Computed values

InAlSe$_{3}$ (indium aluminum selenide) [No. 160] was studied in DFT (LDA), where its mean electron effective mass equals 0.12 m_e. Within optB86b-vdW, CrMnAsP [No. 6] (superlattice, 1/1 stacking) is found to have a density of states within about 0.4 eV of the Fermi level of 0.727 states/eV per atom, a spin polarisation near the Fermi level of 3.76 % and a largest spin moment on one atom of 1.958 μB.